AgGeSiAs2P (P1, no. 1); HSE06; energy of mixing ΔE_mix (reference states: AgGeSiP3 and AgGeSiAs3, both in space group Cm): 12.02 meV atom⁻¹
Ba2ZnO2Br2 (C2/m, no. 12); PBEsol; ε(0): 12
Mn3CdN (Pm-3m, no. 221); PBEsol (remark: not the ground state); minimum optical phonon frequency ω_min at the Γ point (imaginary modes negative): 132.8 1/cm
FeSi-type RuSi (P213), -3% uniaxial strain along [001]; PBEsol+DMFT; largest local d moment surviving at long times in the paramagnet: 0.068 μ_B; largest instantaneous d-shell magnetic moment: 1.416 μ_B